DFT results

SevenNet-l3i5 (machine-learned potential) gives Y2NiZn (space group P4/mmm) a volume of 21.2 Å3/atom.